First-principles data

* O vacancy with 2 neighboring O replaced by 2 N, near the a-HfO₂/a-In₂O₃ interface, within non-crystalline In₂O₃, 0.6 Å from interface no. 1: DFT-HSE06 (remark: one site in one model; shallow levels aren't counted; the defect moves or rebonds away from this site; includes a wider rearrangement of the stack; a more oxidized form may be more stable) stable charge with the Fermi level at the VBM of amorphous In2O3 6 e